Calculated properties

DFT (r2SCAN) gives an O atom (bonded to 2 In and 2 Zn; 3.55 Å from the defect) at an O vacancy (charge 0; the missing O was bonded to 4 In; nearest metals In at 1.9 Å, In at 2.1 Å, In at 2.2 Å, In at 2.4 Å and Zn at 3.5 Å) in amorphous In-Zn-O with In:Zn = 1:1 (remark: not checked against measurements; a learned potential made the glass; it may ionize in a larger cell; with the core hole its sign may differ) an initial-state oxygen 1s core-electron binding energy minus its mean value in the film without defects of -0.15 eV and an initial-state O 1s core-level binding energy shift relative to the same atom in the defect-free structure of 0.09 eV.

DFT (r2SCAN) predicts that an O atom (bonded to 2 In and 2 Zn at 1.92 to 2.23 Å) in reduced-density amorphous InGaZnO4 (ρ = 5.24 g cm⁻³) (defect-free, quenched sample 5) (remark: such values missed their lab check; a learned potential made the glass) has a ¹⁷O quadrupole coupling constant (C_Q) of 1.65 MHz and a quadrupole asymmetry parameter η of 0.76.

DFT (r2SCAN) predicts that a complex of the fluorine interstitial and the hydrogen interstitial (F_i–H_i) in monoclinic HfO2 [P21/c] (net spin 1 μB at charge -1 and 0 μB at charge -2, in a metastable form at charge -1) (remark: one charge is never the lowest (negative U); the pair isn't bound at some charges; such barriers missed their lab check, and real ones can be far lower) has a Marcus barrier height for electron trapping at the defect with charge -1 of 0.09 eV.

ωB97M-V/SMD//B3LYP-D4 predicts that the aqueous cleavage of the Sc-N bond of Sc(OH)2(H2O)-NHSc(OH)2(H2O) (a cluster model of ScN) by H3PO4 (3 further explicit waters, etchant at 1 mol/L, a path on which the metal first binds the new group) (remark: this method missed its lab check; rough, as its top isn't a saddle; the metal has fewer neighbors than in many solids, so may react far more easily than its film; the metal may hold too few waters; ωB97M-V's barriers on metals are below measured ones; forms with a further bridge, which can be much lower, were left out) has a gas-phase electronic component of the free-energy barrier at 25 °C of 0.5 kJ/mol, an implicit solvation term in ΔG‡ (25 °C) of 68.3 kJ/mol, a zero-point vibrational energy (ZPVE) contribution to the Gibbs energy of activation at 25 °C of -9.2 kJ/mol, a thermal enthalpy contribution to ΔG‡ at 25 °C of 3.6 kJ/mol and a −TΔS‡ at 25 °C of -8.7 kJ/mol.

hybrid DFT (HSE06) predicts that interstitial Ga in HfSiO4 [I41/amd] (in the lowest form on its migration path) (remark: not checked against measurements) has a lowest principal value of the force dipole tensor at defect charge q = +3, Fermi level at the top of the valence band (positive when it dilates the crystal) of 11.9 eV, a second-largest principal value of the elastic dipole tensor Pij at q = +3 with the Fermi level at the valence band edge (positive sign for expansion) of 13.4 eV and a most positive principal value of the elastic dipole tensor for charge state +3, Fermi level pinned at the VBM (positive for an expansive defect) of 22.7 eV.

rev-vdW-DF2//r2SCAN+rVV10 gives HfI4 adsorbed on hydroxylated m-ZrO2(-111) surface (4.5 bridging OH/nm²) (1.33 nm² cell) (remark: not checked against measurements; includes a rearrangement of the surface) a molecular E_ads, negative for exothermic adsorption of -2.76 eV.

DFT (PBEsol) gives a copper-on-aluminum substitution (Cu_Al) in α-Al2O3 (charge -2, Cu relaxed off the site) a Cu self-force constant along the softest principal axis of 2.6 eV/Å², an intermediate principal on-site spring constant k_mid of copper of 12.2 eV/Å² and a Cu self-force constant along the stiffest principal axis of 12.2 eV/Å².

scalar-relativistic r2SCAN gives a neutral Zr atom interacting with a neutral Te atom in vacuum (lowest electronic state found, positive if the Te end is positive) a dipole moment at R = 1.4 Å of 1.37 D, a dipole moment at R = 1.5 Å of -0.15 D, a dipole moment at R = 1.6 Å of -0.92 D, a dipole moment at R = 1.8 Å of -2.74 D, a dipole moment at R = 2 Å of -3.73 D and a dipole moment at R = 2.2 Å of -4.48 D.